{"compound": "splitting of the Ge-Ge bond by aqueous F⁻ in the GeH₂(GeH₃)-GeH₃ cluster representing germanium", "system": "no further explicit waters, etchant at 1 mol/L, direct path with no adduct", "method": "ωB97M-V/SMD//B3LYP-D4", "remark": "this method missed its lab check; no saddle was found, so a constrained structure stands in for it; with so few waters the separated reactants lie too high, so the etchant seems too reactive", "electronic energy of the transition state relative to the separated reactants (Ge-F forms and Ge-Ge breaks) [kJ/mol]": 45.2}
{"compound": "wet-etch step in which aqueous OH⁻ breaks the Ti-O bond of the TiO₂ cluster model TiF₃-OTi(OH)₃", "system": "1 M etchant, +3 explicit H2O, hydrolytic cleavage", "method": "ωB97M-V/SMD//B3LYP-D4", "remark": "this method missed its lab check; no saddle was found, so a constrained structure stands in for it; includes the metal's uptake of water; the metal may hold too few waters; forms with a further bridge, which can be much lower, were left out", "ZPE-uncorrected electronic energy of the Ti–O scission saddle point relative to the separated-reactant limit [kJ mol⁻¹]": -154.4}
{"compound": "Zr–N hydrolysis step in wet etching of surface-oxidized zirconium nitride by pure water (Zr(OH)₃-NHZr(OH)₃ cluster)", "system": "hydrolysis pathway, in pure water, 3 extra water molecules treated explicitly", "method": "ωB97M-V/SMD//B3LYP-D4", "remark": "this method missed its lab check; no saddle was found, so a constrained structure stands in for it; includes the metal's uptake of water; the metal may hold too few waters; forms with a further bridge, which can be much lower, were left out", "ZPE-uncorrected electronic energy of the Zr–N scission saddle point relative to the separated-reactant limit [kJ mol⁻¹]": -148.8}
{"compound": "wet-etch step in which H₃PO₄ in water breaks the Ge-Se bond of the GeSe cluster model GeH₂(OH)-SeGeH₃", "system": "extra explicit H2O: 3, etchant: 1 mol/L, pathway: direct, no adduct", "method": "ωB97M-V/SMD//B3LYP-D4", "remark": "this method missed its lab check; no saddle was found, so a constrained structure stands in for it", "electronic energy of the transition state relative to the separated reactants (Ge-O forms and Ge-Se breaks) [kJ/mol]": 21.7}